* monoclinic Hf₃Zr₃Zn₂O₂ (Cm, #8): AM05 (remark: doubtful: it includes the strain energy of another functional's geometry) energy of mixing from Zr3ZnO and Hf3ZnO in the Cmcm structure 0.286 meV/atom